First-principles data

We ran MEAM (force field) on Fe$_{2}$Mn in Cmcm (+2.4% biaxial strain parallel to (100), zero out-of-plane strain) and found that its elastic strain energy is 12.94 meV/atom and its mean biaxial stress (tension positive) is 6.816 GPa.
When LiNaTe in F$\bar{4}$3m is calculated with AM05, the direction-averaged hole mass m$_{h}$ (harmonic mean) is 0.592 mₑ, the VRH shear modulus G is 11.63 GPa, the polycrystalline Young's modulus (Hill) is 29.84 GPa, the second-order elastic constant C$_{11}$ is 39.80 GPa and the second-order elastic constant C$_{12}$ is 14.50 GPa.
When RaBa$_{3}$F$_{8}$ in Pm$\bar{3}$m is calculated with DFT (PBEsol), the mean clamped-ion dielectric constant is 2.426, the long-wavelength index of refraction (isotropic average) is 1.558 and the extraordinary minus ordinary refractive index is 0.000.
When RuHfBr$_{6}$ in P$\bar{3}$1m is calculated with HSE06+D3, the atomic volume is 30.5 Å³/atom.
When GeSi$_{3}$C$_{4}$ in P$\bar{4}$m2 is calculated with PET-OMat-S (machine-learned potential), the atomic volume is 10.9 Å³/atom.
We ran mBEEF on SrBaO$_{4}$ in Pmmn (2/2 superlattice) and found that its direction-averaged hole mass m$_{h}$ (harmonic mean) is 1.240 mₑ.
We ran DFT (PBEsol) on MgCaGe in F$\bar{4}$3m (remark: doubtful) and found that its mean clamped-ion dielectric constant is 13.41 and its long-wavelength index of refraction (isotropic average) is 3.663.
When Ca$_{4}$CsP$_{2}$As in P4/mmm is calculated with mTASK, the calculated E$_{g}$ (direct) is 2.397 eV.
We ran BEEF-vdW on SrBaCs$_{2}$Cl$_{6}$ in P4/m (remark: doubtful) and found that its direction-averaged hole mass m$_{h}$ (harmonic mean) is 3.191 mₑ.
We ran DFT (PBEsol) on TlMgInI2Br4 in C2 (remark: without LO-TO splitting) and found that its top zone-centre optical mode is 237 cm-1.
We ran DFT (PBEsol) on PbGeAs$_{2}$ in I$\bar{4}$2d (remark: doubtful: the cell is unstable against strain in DFT) and found that its second-order elastic constant C$_{11}$ is 103.3 GPa, its second-order elastic constant C$_{12}$ is 58.58 GPa, its second-order elastic constant C$_{13}$ is 35.45 GPa, its second-order elastic constant C$_{33}$ is 32.92 GPa and its second-order elastic constant C$_{44}$ is 10.64 GPa.
We ran r2SCAN+D3(BJ) on Zn$_{2}$MgSe$_{3}$ in Cm and found that its atomic volume is 23.5 Å³/atom.